Computed values

According to r2SCAN meta-GGA, tetragonal MgPb$_{2}$Ge$_{2}$O$_{7}$ (No. 113) has a volume of 15 Å3/atom.